Simulation summary

crystal	space group	case	theory	remark	result	observed
trigonal InAl2P3	P3m1, trigonal	-	GGA-PBEsol	-	mean atomic volume 22.0 Å³/atom	-
B2 LuAu (110)	Pm-3m, cubic	20.0 Å slab	WC	-	theoretical VBM–CBM gap 0.00 eV	bulk LuAu (CsCl type, Pm-3m): band gap 0 eV (a metal, no gap)
zincblende HgSe (110)	-	13.0 Å slab	LDA	-	electron affinity (EA) 5.09 eV	-
layered hexagonal AlN (0001)	-	12.6 Å slab	GGA-PBE	-	IP 5.27 eV	AlN (P63mc): ionisation energy 9.5 eV (air-exposed epitaxial film, unchanged after sputter and anneal, synchrotron ARUPS)
gamma-Si3N4	Fd-3m, cubic	substitutional aluminum impurity at the silicon site (AlSi) (6-fold site), substitution level 1/12	GGA-PBE	doubtful: the moment doesn't fit the electron count, so bands are partly filled on this k-mesh	total spin magnetic moment of the cell 0.507 Bohr magnetons; highest spin magnetic moment among all atomic sites 0.033 Bohr magnetons	-
Nb6AlGa	Pm-3	neutral Al vacancy, 32-atom cell, from the pure elements	PET-OMAD-S (machine-learned potential)	-	ΔEf 3.35 eV	-
rhombohedral Pb4SnSe4Te (11-20)	R3m, rhombohedral	4.3 Å slab	MACE-MPA-0 (machine-learned potential)	-	γ_surf 0.16 J m-2	-
trigonal Ga4Te2SeS	P3m1, trigonal	substitutional tin impurity at the gallium site (SnGa) (site 4 of 4), substitution level 1/16	SevenNet-l3i5+D3(BJ) (machine-learned potential)	-	substitutional energy 0.48 eV	-
SnGeSiN4	Cc	neutral N vacancy (site 2 of 4), 28-atom cell	GGA-PBEsol	-	average outward movement of the atoms coordinating the defect site -0.092 Å; maximum host-atom displacement 0.440 Å	-
trigonal ScGe2SbS5	P3m1, trigonal	two-dimensional crystal, 2L	rev-vdW-DF2	-	cleavage energy 0.44 J m-2	-
monoclinic CoNiSi2 (001)	P2_1, monoclinic	13.4 Å slab	SevenNet-0 (machine-learned potential)	-	γ_surf 0.91 J m-2	-
tetragonal GaAl4P5	I-4, tetragonal	-	GGA-PBEsol	-	cell length a 8.641 Å; unit-cell edge length c 5.465 Å; theoretical density 2.707 g/cm^3; mean nearest-neighbor separation 2.364 Å; minimum atomic pair distance r_min 2.361 Å	-